Simulation summary

With r²SCAN, we obtain for Mg$_4$ZnS$_2$SeTe$_2$ in Cm, #8 a mass per unit volume of 3.510 g/cm³, an average distance from each atom to its closest neighbor of 2.502 angstrom, a unit-cell parameter a of 14.13 angstrom, a lattice parameter b of 4.215 angstrom, a cell length c of 10.36 angstrom and a lattice angle β of the conventional cell of 120.6 degrees. With PBEsol, we obtain for CsRb$_5$Au$_2$Br$_4$ in C2/m, #12 (ε$_{biax}$ = -0.5% in the (001) plane) an E$_{strained}$ − E$_{unstrained}$ of 0.096 meV per atom and an average in-plane normal stress (+ tensile, − compressive) of -0.075 GPa. Calculations on YGaAs$_2$ in P$\bar{4}$m2, #115 with r²SCAN yield a mass per unit volume of 4.539 g/cm³, an average distance from each atom to its closest neighbor of 2.580 angstrom, a unit-cell parameter a of 4.216 angstrom, a cell length c of 6.349 angstrom and an average As-site bond length (4 nearest neighbors) of 2.644 angstrom. Calculations on BaPtZnIn in R3m, #160 with r²SCAN yield a cell volume per atom of 26.7 Å³ per atom. Calculations on WMo3Se4Te4 in P3m1 with HSE06 yield a calculated minimum direct band gap of 0.760 eV. Calculations on BaRh3Al2 in P6/mmm with r2SCAN+SOC yield a cell volume per atom of 18.3 Å³ per atom. With HISS, we obtain for TiNbMg in Imm2 a density of states within about 0.2 eV of the Fermi energy of 0.462 states/eV per atom and a Fermi-surface average of v$_F$ of 4.437 10⁵ m/s. Calculations on BaCdSn in Imm2, #44 with PBEsol (remark: doubtful) yield a total EPC strength λ of 0.175 and a 300 K electron mean free path of 12.49 nm. Calculations on Sc3Ru2Cu in P4/mmm with PBEsol yield a lowest Γ-point phonon frequency excluding acoustic modes (imaginary reported as negative) of 95.98 cm^-1, a basal-plane ρ$_e$-ph at room temperature of 10.91 micro-ohm cm, a c-axis resistivity due to electron-phonon scattering at room temperature of 7.953 micro-ohm cm, a total EPC strength λ of 0.217 and a 300 K electron mean free path of 13.47 nm. Calculations on NaPtO$_6$I in P312, #149 with r²SCAN yield a static dielectric constant of 7.5. With HSE06, we obtain for MgMo$_2$S$_4$ in Fd$\bar{3}$m, #227 a cell volume per atom of 18.8 Å³ per atom. With PBEsol, we obtain for MnFeGa in I4mm a bulk modulus B of 176 GPa.